DFT results

an extra Mo atom in amorphous La2O3, charge +5, mean over cells' lowest sites / r2SCAN meta-GGA (remark: a learned potential made the glass) / Bader charge on the Mo atom 2.51 e / net spin moment 1 μ_B
CH3C(CH2)N adsorbed on Mo(321) / rev-vdW-DF2 / nearest-neighbour C_ads–Mo_surf distance 2.31 angstrom / nearest-neighbour H_ads–Mo_surf distance 2.07 angstrom / nearest-neighbour N_ads–Mo_surf distance 2.09 angstrom / largest C-H bond length inside the adsorbate 1.14 angstrom / longest carbon-carbon bond length in the adsorbate 1.51 angstrom / length of the C–N bond in the adsorbed state 1.39 angstrom
a-InGaZnO4 (cooling rate 270 K/ps), O atom (bonded to 2 In and 1 Zn; 3.90 Å from the defect) at interstitial H (charge -1; as a hydroxyl; nearest metals Zn at 2.6 Å, In at 2.6 Å, In at 2.7 Å, Ga at 3.0 Å and In at 3.4 Å) / LAK on r2SCAN geometries (remark: such values missed their lab check; a learned potential made the glass; metals trap two of the electrons, and in HSE06 such forms are almost never as stable as charge +1) / ¹⁷O quadrupole coupling constant (C_Q) 4.51 MHz
gas-phase dissociation Si(NHtBu)⁻ → Si⁻ + NHtBu / ωB97M-V//ωB97X-D3(BJ) (remark: not checked against measurements; a ground state's spin is unsure; the ion is at best metastable) / energy of dissociation at 0 K 2.91 eV
ScCp3 adsorbed on hydroxylated α-Al2O3(0001), with 15.3 bridging OH per nm², molecular adsorption, coverage 0.73 nm⁻² / r2SCAN+rVV10 / total Bader charge summed over the adsorbate atoms, net of nuclear charge 0.00 e / adsorption-induced change in vacuum level, ΔE_vac -0.01 eV
clean Cu(111) surface, surface Cu atom (bonded to 9 Cu, and to Zr of the adsorbate; 0.3 Å below the adsorbate-free surface's top heavy atom) beside intact adsorbed ZrI4, at a coverage of 1.14/nm² / r2SCAN ΔSCF on r2SCAN+rVV10 geometries (remark: its lab check passed, but had no case like this) / Cu 2p3/2 binding energy (referenced to the Fermi level, calibrated to one measured line) 933.32 eV / Cu 2p3/2 chemical shift referenced to the substrate's own Cu 2p3/2 line 0.52 eV / Cu 2p3/2 core-level shift excluding final-state screening, relative to the same line of the substrate 0.90 eV / final-state contribution to the Cu 2p3/2 core-level shift relative to the substrate peak -0.38 eV
SiMe3(OMe) adsorbed on fluorinated monoclinic HfO2(-111), with 18.3 F per nm², molecular adsorption, coverage 0.76 nm⁻² / RPA+rSE@PBEsol//r2SCAN+rVV10 (remark: not checked against measurements; the surface is metastable, as it has a lower form; a bond of the surface opens) / binding energy to the surface (negative if bound) -1.16 eV
(110)-oriented rock-salt SrO/BaO superlattice, 3 and 1 cation planes in turn, stress-free, space group Pmmm / r2SCAN+rVV10 (remark: not checked against measurements) / computed Eg 2.9 eV
electron-impact cracking of Sn(SiH3)2 gas to Sn(SiH3)⁺ + SiH3 + 2e⁻ / ωB97M-V//ωB97X-D3(BJ) (remark: not checked against measurements) / reaction threshold energy from thermochemistry at 0 K 9.33 eV
ionizing electron–SnCl2(NH2) collision producing SnCl2 + NH2⁺ + 2e in the gas phase / r2SCAN-D4//ωB97X-D3(BJ) (remark: not checked against measurements) / reaction threshold energy from thermochemistry at 0 K 12.39 eV
beta-Si3N4, missing nitrogen atom neighboring magnesium at the silicon position, charge -2, spin 1/2, on the N site with 3 Si at a mean 1.73 Å, about Cs symmetry, nucleus: N with 3 Si at 1.72 to 1.78 Å, 1.78 Å from the atom with the most spin, mean of 2 alike / DD-PBE0 on HSE06 geometries / a_iso(¹⁴N) 19.0 MHz / ¹⁴N anisotropic hyperfine constant b (A∥ = a + 2b) 2.08 MHz / e²Qq/h (¹⁴N) -2.29 MHz / net spin within the atom's Voronoi cell 0.044 electrons
bare Ru(0001), gain peak (mostly the symmetric C-H stretch of CH3 bonded to C) in the infrared difference spectrum (after less before, reacting groups only, field normal to the surface, 20 cm-1 line width) of the step EtSH → SEt* + H* (EtSH dissociates at a bond to H), 1.0 nm² cell / r2SCAN+rVV10 (remark: not checked against measurements; the product may have lower forms) / increase in infrared intensity per cell (equivalent single line of the same height) 4.1 km/mol
amorphous TiO2 with 4.1×10¹⁴ OH/cm², reaction O-H* + MoO2Cl2 → O-MoO2Cl* + HCl at a full inhibitor layer of trimethoxy(propyl)silane (bound by Si(nPr)(OMe)3 + H* → SiC5H13O2* + CH4O; 2.0 per nm²), in-plane cell area 1.46 nm² / HSE06-D3(BJ)//r2SCAN+rVV10 (remark: not checked against measurements; from a constrained structure, not a true saddle; one patch of a glass that a learned potential made; the products lie above the transition state) / energy of the transition state with respect to the separated reactants -0.91 eV / TS energy on the inhibited surface relative to that on the uninhibited surface, each at its best site 0.16 eV
substitutional Cl on the Si site at the CoSi2(111)/3C-SiC(111) coincidence interface (both sides Si-terminated), solute on the most compressed Si site, one per 1.10 nm², 9:13 cell match, 13.9° rotation, SiC strain 1.5% and 1.5% / r2SCAN meta-GGA (remark: not checked against measurements; an idealized interface, with no sites tried inside the SiC) / segregation energy E_seg (zero: solute substituting in bulk CoSi2, negative: bound) 0.38 eV
N dangling bond (backed by three Ga) with added H near the interface of SiO2 on the polar faces of GaN, 1.1 Å deep in GaN, interface 2, N-face (000-1) GaN/SiO2 / r2SCAN meta-GGA (remark: one site in one model; shallow levels aren't counted; a lower structure may be missing) / stable charge state across the GaN band gap 0.00 e
reaction NiCp2(g) + 3 SiH2I2(g) → NiSi2(s) + 2 CpH(g) + SiI2(g) + 4 HI(g) / r2SCAN+rVV10//rev-vdW-DF2 (remark: this method missed its lab check, putting depositions too far uphill) / electronic energy change of the reaction, ΔE 2.42 eV / thermodynamic driving force as ΔG of reaction at 200 °C, each gas at 1 bar 0.49 eV / thermodynamic driving force as ΔG of reaction at 300 °C, each gas at 1 bar 0.11 eV / thermodynamic driving force as ΔG of reaction at 400 °C, each gas at 1 bar -0.27 eV
GaP [F-43m, cubic], slip by 1/2[1-10] on the (111) plane, glide set / LDA on r2SCAN geometries (remark: not checked against measurements) / unstable SFE with out-of-plane relaxation only 4088 mJ/m²
sinoite (Si2N2O), hydrogen in an interstitial position neighboring a missing oxygen atom, lowest-energy structure taken separately for each charge / HSE06 hybrid DFT (remark: not checked against measurements) / relaxation volume of the defect with charge -2, electron chemical potential at the VBM 0.7 Å3 / ΔV_rel (q = -2, EF = EC) -17.9 Å3
freestanding Ga2O3 membrane with (001) faces and 6 cation layers, taken from the β polymorph (C2/m), indexed with a = 12.2 Å, b = 3.0 Å, c = 5.8 Å, (2×1) slab, each surface with 2 adsorbed HF per 37 Å² / r2SCAN+rVV10 (remark: not checked against measurements) / mean cation–OH bond distance for 2-fold coordinated OH at the surface 1.92 angstrom / mean QTAIM charge of surface OH with 2 nearest-neighbour cations -0.63 e
the reaction TiHF* → TiF* + H* on N/Ti-terminated TiN(100) / r2SCAN+rVV10//rev-vdW-DF2 (remark: this method puts whole depositions too far uphill) / reaction energy for separately adsorbed reactants and products 1.37 eV
oxygen vacancy near the a-HfO2/a-SiO2 interface, 5.4 Å into the amorphous SiO2 from interface 1, total charge 0, reaction: Si-Si + H2 → Si-H + H-Si / HISS (remark: one path at one site in one model; not checked against measurements) / energy barrier from the initial state to the transition state 3.51 eV
aqueous [Sn(NH3)2(H2O)2]²⁺, distorted seesaw, singlet / B3LYP-D4/C-PCM with no outer waters / O–H bond length of the H with the most positive partial charge 0.972 angstrom / zero-point energy 326.9 kJ/mol / number of atoms directly bonded to the tin atom 4
In-Ga-Zn oxide (amorphous, 3:1:1 metal atomic ratio), In atom (bonded to 5 O; 3.23 Å from the defect) at interstitial H (charge -1; as H on metal; nearest metals Ga at 1.7 Å, In at 1.8 Å, Zn at 2.7 Å, In at 3.2 Å and In at 3.3 Å) / r2SCAN meta-GGA (remark: such values missed their lab check, which had only other elements; a learned potential made the glass; usually not the lowest form at this charge) / ¹¹⁵In C_Q -267 MHz / quadrupolar asymmetry parameter ηQ 0.86
the gas-phase dissociative ionization e⁻ + GeBr2I → GeBrI + Br⁺ + 2 e⁻ / B2GP-PLYP-D3(BJ)//ωB97X-D3(BJ) (remark: not checked against measurements) / reaction threshold energy from thermochemistry at 0 K 13.27 eV